Calculated properties

* fluorinated α-Al2O3(0001), with 5.1 terminal F and 5.1 bridging F per nm², surface Al atom (bonded to 5 O and F; 3.2 Å below the surface's top heavy atom; one of 14 alike): PBEsol ΔSCF on r²SCAN+rVV10 geometries (remark: its lab check passed, but had no case like this) Al 2p3/2 binding energy shift relative to the substrate peak -0.11 eV